First-principles data

r2SCAN meta-GGA gives Ag2 In1 Ni1 (I4/mmm, tetragonal) a min. optical phonon freq. at Γ (imag. as negative) of 85.00 cm-1.
HSE06 hybrid DFT predicts that manganese aluminum (Pm-3m, cubic) (+2% equibiaxial strain in (111)) has a min. optical phonon freq. at Γ (imag. as negative) of 258.7 cm-1.
DFT (PBEsol) predicts that Pd5 Ti3 (P4/mmm, tetragonal) (+1.5% equibiaxial strain in (001)) has a min. optical phonon freq. at Γ (imag. as negative) of 60.16 cm-1.
DFT (PBEsol) predicts that GaMoO4F (P4/nmm) (at 12 GPa) has a min. optical phonon freq. at Γ (imag. as negative) of -153.0 cm-1.
HSE06+D3(BJ) gives Ta3S2 (I4/mmm) (on the lattice of V3S2) (remark: doubtful: a control may not isolate what it is meant to, or may not be quite as described) a min. optical phonon freq. at Γ (imag. as negative) of 134.0 cm-1.
PET-MAD-S 1.6 (machine-learned potential) gives Al1 Mo1 Ta1 Ti3 (I4/mmm, tetragonal) a min. optical phonon freq. at Γ (imag. as negative) of 76.03 cm-1.
HSE12s predicts that Al5 As2 P1 Sb2 (Imm2, orthorhombic) has a min. optical phonon freq. at Γ (imag. as negative) of 61.07 cm-1.
DFT-LDA predicts that Ca2 Na1 O1 P1 (P4/mmm, tetragonal) has a min. optical phonon freq. at Γ (imag. as negative) of 95.06 cm-1.
DFT (PBEsol) predicts that barium hafnium sulfide (Cmmm, orthorhombic) has a min. optical phonon freq. at Γ (imag. as negative) of 42.99 cm-1.
MACE-MPA-0 (machine-learned potential) gives Mg1 Se2 Zn1 (P3m1, trigonal) a min. optical phonon freq. at Γ (imag. as negative) of 51.83 cm-1.
MACE-MPA-0 (machine-learned potential) predicts that tantalum monoxide (R-3m, rhombohedral) (16 GPa) has a min. optical phonon freq. at Γ (imag. as negative) of 281.6 cm-1.
r2SCAN meta-GGA predicts that Al1 Ga1 In2 Se6 (P1, triclinic) (2 GPa) has a min. optical phonon freq. at Γ (imag. as negative) of 47.31 cm-1, a relative permittivity ε_r (electronic contribution, averaged over directions) of 6.753 and a direction-averaged n(0) of 2.599.
PET-OMAD-S (machine-learned potential) gives hcp aluminum (P63/mmc, hexagonal) (shear strain of +1.2% between the [1-100] and [0001] directions) a min. optical phonon freq. at Γ (imag. as negative) of 140.3 cm-1.
HSE06 hybrid DFT predicts that Al5 Ir1 (Pmmm, orthorhombic) (+2.4% equibiaxial strain in (010)) has a min. optical phonon freq. at Γ (imag. as negative) of 105.3 cm-1.
r2SCAN meta-GGA gives Bi2O2S (P-3m1) (-2% biaxial strain in the (0001) plane) a min. optical phonon freq. at Γ (imag. as negative) of 70.20 cm-1.
DFT (PBEsol) gives N2 Se1 Zr2 (P63/mmc, hexagonal) (-0.5% equibiaxial strain in (0001)) a min. optical phonon freq. at Γ (imag. as negative) of 74.46 cm-1.
DFT (PBEsol) predicts that Li3GaP2O8 (C2/m) has a min. optical phonon freq. at Γ (imag. as negative) of 146.3 cm-1, a relative permittivity ε_r (electronic contribution, averaged over directions) of 3.043 and a direction-averaged n(0) of 1.744.
rVV10 gives Se5 Te1 Zr3 (P31m, trigonal) a min. optical phonon freq. at Γ (imag. as negative) of 61.04 cm-1.
DFT (PBEsol) predicts that Cu5 Ir2 (C2/m, monoclinic) has a min. optical phonon freq. at Γ (imag. as negative) of 99.72 cm-1.
HSE06 hybrid DFT predicts that Ag2 Pb1 Se2 (P-3m1, trigonal) has a min. optical phonon freq. at Γ (imag. as negative) of 37.45 cm-1.
HSE06 hybrid DFT gives Na1 P1 Rb2 (P63/mmc, hexagonal) (+0.75% equibiaxial strain in (0001)) a min. optical phonon freq. at Γ (imag. as negative) of 51.91 cm-1.
DFT (PBEsol) gives As3 Ga1 In6 P4 (R3m, rhombohedral) a min. optical phonon freq. at Γ (imag. as negative) of 27.53 cm-1.
r2SCAN meta-GGA gives KTaN2 (I-42d) a min. optical phonon freq. at Γ (imag. as negative) of 80.45 cm-1, a relative permittivity ε_r (electronic contribution, averaged over directions) of 5.119, a direction-averaged n(0) of 2.263 and a refractive index difference n_e − n_o of 0.049.
AM05 predicts that Cd2 Mg1 S3 (P-3m1, trigonal) has a min. optical phonon freq. at Γ (imag. as negative) of 77.20 cm-1, a relative permittivity ε_r (electronic contribution, averaged over directions) of 7.762, a direction-averaged n(0) of 2.786 and a refractive index difference n_e − n_o of -0.021.